Computed values

r²SCAN+rVV10 gives tetrakis(dimethylamido)hafnium adsorbed on a full inhibitor layer of p-toluidine (bound by toluidine → C7H8N* + ½ H2; 2.0 per nm²) on clean W(110) (cell footprint 1.48 nm²) (remark: not checked against measurements) a molecular adsorption energy (negative if bound) of -0.98 eV.
rev-vdW-DF2//r²SCAN+rVV10 gives dicarbonyl(cyclopentadienyl)cobalt adsorbed on a-Si3N4 slab terminated by NH2 (4.3 nm⁻²) and NH (4.3 nm⁻²) (cell footprint 1.16 nm²) (remark: not checked against measurements; one patch of a glass that a learned potential made; the slab has a lower form) a molecular adsorption energy (negative if bound) of -0.64 eV.